Calculated properties

Formula; Theory; Remark; ΦBn [eV]; ΦBp [eV]
La2O3(0001) (P-3m1) covered by WSi2(110) (I4/mmm); r2SCAN+rVV10 with HSE06 band edges; this method failed a lab check: a barrier's change between two metals on one substrate; 1.96; 3.32
InGaAs2(100) (P-4m2) [zincblende (110)] covered by CuSe2(010) (Pnnm); r2SCAN+rVV10 with HSE06 band edges; this method failed a lab check: a barrier's change between two metals on one substrate; 0.173; 0.386
AlSb(001)–Pt2Si interface; r2SCAN with HSE06 band edges; "this method failed a lab check: a barrier's change between two contacts on one III–V crystal; this method failed a lab check: a barrier's change between two nitrides or other such compounds on Si or Ge"; 1.12; 0.451
MgGeAs2(100) (I-42d) covered by Ti5Al2C3(0001) (R-3m); r2SCAN+rVV10 with HSE06 band edges; this method failed a lab check: a barrier's change between two metals on one substrate; 0.792; 0.721
AgScO2(01-12) (R-3m) covered by NbSb2(20-1) (C2/m); r2SCAN+rVV10 with HSE06 band edges; this method failed a lab check: a barrier's change between two metals on one substrate; 1.18; 2.34
Ge(111)–HfN interface; r2SCAN with HSE06 band edges; this method failed a lab check: a barrier's change between two nitrides or other such compounds on Si or Ge; 0.332; 0.320
Im-3m W(100) on Fm-3m YN(100); r2SCAN+rVV10 with HSE06 band edges; this method failed a lab check: a barrier's change between two metals on one substrate; -0.220; 1.29
V on SiGe(001); r2SCAN with HSE06 band edges; -; 0.616; 0.419